Compound  Symmetry  System  Functional  Remark  Surface energy [J/m2]
As1 Be1 Ga1 Te1  P3m1, No. 156  (01$\bar{1}$1) face  r²SCAN+rVV10  may be polar  0.81
Hg3 I2 Te2  I2$_1$3, No. 199  (411) face  r²SCAN+rVV10  perhaps lowered by a distortion  0.32
intermetallic HfCoAl$_2$  Cmcm, No. 63  (041) face, nonmagnetic calculation  r2SCAN  -  2.15
intermetallic ZrNiAl$_2$  Cmcm, No. 63  (112) face, nonmagnetic calculation  r²SCAN+rVV10  -  2.12
Mg2WBe3C4  P-3m1  (0001) surface  r2SCAN  may be polar  2.01
Nb$_4$WSi$_3$ (niobium tungsten silicide)  I4/mcm, No. 140  (310) face  r2SCAN  -  2.58
Se1 Sn2 Te1  P2$_1$/c, No. 14  (120) face  r²SCAN+rVV10  -  0.37
B2 Mg1 N2  R$\bar{3}$m, No. 166  (10$\bar{1}$4) face  r2SCAN  -  0.47
Ag1 F5 Mo1 O1  P$\bar{1}$, No. 2  (01$\bar{2}$) face  r²SCAN+rVV10  perhaps lowered by a distortion  0.24
In$_2$WO$_4$ (indium tungsten oxide)  P$\bar{3}$m1, No. 164  (01$\bar{1}$1) face  r2SCAN  -  0.01
CuGe$_2$ (copper germanide)  Fm$\bar{3}$m, No. 225  (210) face  r2SCAN  -  0.61
MgHgCd$_2$Se$_4$ (magnesium mercury cadmium selenide)  I$\bar{4}$2m, No. 121  (110) face  r²SCAN+rVV10  -  0.47